Calculated properties

## GeSb2Te4, neutral Sb-site vacancy (VSb) (site 1 of 2) in a sheet, 28-atom host supercell
GGA-PBE results
theoretical widest band gap in the vicinity of the Fermi level: 0.516 eV
theoretical energy gap between occupied and unoccupied states: 0.000 eV